crystal  symmetry  case  functional  remark  result  measured
Li2MgCl4  Cmmm  -  DFT-LDA  -  direction-averaged hole mass mh (harmonic mean) 1.125 m_e  -
Na2ThSb2  P-3m1  [1-100]–[11-20] shear strain: +1.5%  HSE06 hybrid DFT  doubtful  direction-averaged hole mass mh (harmonic mean) 0.336 m_e  -
Tl2GeClBr5  I4mm  -  r2SCAN meta-GGA  doubtful  direction-averaged hole mass mh (harmonic mean) 1.118 m_e  -
WZ AlAs  -  +1% [0001] uniaxial strain  rSCAN  -  direction-averaged hole mass mh (harmonic mean) 0.320 m_e; ΔE vs. the undeformed cell 1.039 meV/atom; uniaxial stress (tension positive) 1.476 GPa  -
CuCNS  P63mc  -4.5% uniaxial strain along [11-20], other dimensions held  DFT (PBEsol)  -  direction-averaged hole mass mh (harmonic mean) 0.750 m_e; ΔE vs. the undeformed cell 7.208 meV/atom; uniaxial stress (tension positive) -2.989 GPa  -
B1 NaCl  -  -  r2SCAN meta-GGA  -  direction-averaged hole mass mh (harmonic mean) 1.294 m_e  -
cristobalite-type GeO2  P4_12_12  -2.4% axial strain along [110] at fixed cross-section  r2SCAN meta-GGA  -  direction-averaged hole mass mh (harmonic mean) 2.590 m_e; ΔE vs. the undeformed cell 1.006 meV/atom; uniaxial stress (tension positive) -0.910 GPa  -
Ca2AuO2Cl  R-3m  (0001) plane strained biaxially by -1%  rSCAN  doubtful  direction-averaged hole mass mh (harmonic mean) 7.745 m_e  -
1T-Lu2CCl2  P-3m1  -  rev-vdW-DF2  -  direction-averaged hole mass mh (harmonic mean) 0.944 m_e  -
Na3VSSe3  R3m  -  TASK  doubtful  direction-averaged hole mass mh (harmonic mean) 6.386 m_e  -
Zn2HfZrN4  P2/m  -  HSE06 hybrid DFT  doubtful  direction-averaged hole mass mh (harmonic mean) 0.569 m_e  -
PbLaAgSe3  P2_1/m  -  r2SCAN meta-GGA  -  direction-averaged hole mass mh (harmonic mean) 0.955 m_e; median of the optical transition energies 4.038 eV  -
CsH  Pm-3m  (111) plane strained biaxially by +3%  WC  -  direction-averaged hole mass mh (harmonic mean) 0.427 m_e  -
beta-Li3N  -  [11-20]–[1-100] shear strain: +1.5%  HLE16  -  direction-averaged hole mass mh (harmonic mean) 1.286 m_e  -
BAl6P2As5  Imm2  (001) plane strained biaxially by +1%  r2SCAN meta-GGA  -  direction-averaged hole mass mh (harmonic mean) 0.321 m_e; ΔE vs. the undeformed cell 1.768 meV/atom; mean in-plane stress (negative in compression) 1.339 GPa  -
BaLaNO  R3m  -  r2SCAN meta-GGA  -  direction-averaged hole mass mh (harmonic mean) 1.137 m_e  -
NaSrHgBi  F-43m  under biaxial strain of -4.5% in the (001) plane, other dimensions fixed  DFT-LDA  doubtful: the gap is so narrow that the bands may be inverted  direction-averaged hole mass mh (harmonic mean) 0.140 m_e  -
Rb2InH5  P4/mmm  -  r2SCAN meta-GGA  -  direction-averaged hole mass mh (harmonic mean) 0.796 m_e; Hill-averaged shear modulus GH 11.81 GPa; VRH Young's modulus 28.90 GPa; elastic stiffness constant C11 34.28 GPa; elastic stiffness constant C12 1.19 GPa  -
BaCu2Se2  Pnma  under biaxial strain of +3% in the (001) plane, other dimensions fixed  DFT (PBEsol)  -  direction-averaged hole mass mh (harmonic mean) 0.261 m_e; median of the optical transition energies 3.494 eV; ΔE vs. the undeformed cell 15.61 meV/atom; mean in-plane stress (negative in compression) 3.787 GPa  -
NaLiSnTeO6  R3  -  DFT (PBEsol)  doubtful  direction-averaged hole mass mh (harmonic mean) 6.143 m_e  -
Bi2TeO6  Cmce  -  DFT (PBEsol)  -  direction-averaged hole mass mh (harmonic mean) 2.646 m_e; median of the optical transition energies 6.431 eV  -
HBr phase III  Cmc2_1  -  rev-vdW-DF2  -  direction-averaged hole mass mh (harmonic mean) 1.179 m_e  -
double perovskite LiBa2O6I  -  -  DFT (PBEsol)  doubtful  direction-averaged hole mass mh (harmonic mean) 1.523 m_e  -
Lu4Si3GeO14  R-3m  -  MS-B86bl  -  direction-averaged hole mass mh (harmonic mean) 1.425 m_e; median of the optical transition energies 10.92 eV  -
Sn2Pb2SSe3  P3m1  at 4.5 GPa  DFT (PBEsol)  doubtful: the gap is so narrow that the bands may be inverted  direction-averaged hole mass mh (harmonic mean) 0.115 m_e  -
C6HI2N3O6  C2  at 1.5 GPa  rVV10  doubtful  direction-averaged hole mass mh (harmonic mean) 4.514 m_e  -
Sn2BiNbO6  R3  -  mBJ  -  direction-averaged hole mass mh (harmonic mean) 0.672 m_e  -
tetragonal perovskite SrSnO3  -  -  N12  doubtful  direction-averaged hole mass mh (harmonic mean) 1.993 m_e  -
8H-SiC  P63mc  -2.4% biaxial strain in the (11-20) plane  r2SCAN meta-GGA  -  direction-averaged hole mass mh (harmonic mean) 0.569 m_e; ΔE vs. the undeformed cell 22.15 meV/atom; mean in-plane stress (negative in compression) -14.62 GPa  unstrained SiC (4H, P63mc): hole mass 1 m_e (density-of-states)
MgCu2SiTe3S  Pc  -  DFT (PBEsol)  doubtful  direction-averaged hole mass mh (harmonic mean) 0.384 m_e  -
Al6AsN5  P31m  -  DFT (PBEsol)  doubtful  direction-averaged hole mass mh (harmonic mean) 1.618 m_e  -
InGaAl2P4  R3m  -  r2SCAN meta-GGA  -  direction-averaged hole mass mh (harmonic mean) 0.325 m_e  -